Simulation summary

| crystal | symmetry | system | method | result | measured |
|---|---|---|---|---|---|
| orthorhombic MgSiN2 | Pna21 | - | DFT-HSE06 | calculated band gap 5.53 eV | band gap 5.6 eV (X-ray emission and absorption) |
| GaSnSe3 | P-31m | +0.75% biaxial strain in the (0001) plane | HSE06+D3(BJ) | volume 24.7 Å³/atom | - |